HSE06 predicts that the cesium scandium iodide Cs₂ScI₅ in P4/mmm (+1.5% uniaxial strain along [001], other dimensions held) (remark: doubtful) has an electron effective mass m* of 2.47 m0.

rVV10 gives C₁₄H₁₂Cl₆Si₂ in P1̄ (at 1.5 GPa) an electron effective mass m* of 1.63 m0.

PBEsol gives the rubidium sodium manganese oxide RbNa₂MnO₄ in I4̄ (remark: doubtful) an electron effective mass m* of 2.64 m0.

PBEsol gives BeHg3S4 in P-43m (at 0.5 GPa) an electron effective mass m* of 0.09 m0.

PBEsol gives Al₆GaP₄As₃ in R3m (-0.8% biaxial strain in the (0001) plane) an electron effective mass m* of 0.33 m0.

r²SCAN+D3(BJ) predicts that POBr3 in Pmn21 has an electron effective mass m* of 1.42 m0.

rev-vdW-DF2 gives Sn₄H₈N₂S₂ in C2/c an electron effective mass m* of 0.63 m0.

PBEsol gives the magnesium tin fluoride MgSnF₆ in Fm3̄m an electron effective mass m* of 0.61 m0.